Calculated properties

PBEsol on r²SCAN+rVV10 geometries predicts that a vacuum-separated Hf0.5Zr0.5O2 (101) slab containing 6 cation planes and constructed from the tetragonal structure (space group P42/nmc) (indexed on a 3.6 × 3.6 × 5.2 Å cell, Hf and Zr in alternate planes, with 2 H2O taken up on each face, doped with 1 Ti for Hf per 45 Å² cell, dopants in the outermost cation layer at the face with the higher vacuum level before doping) (remark: not checked against measurements) has a dissolution energy of rutile TiO2 with displaced host cations forming monoclinic HfO2 of -0.048 eV per Ti.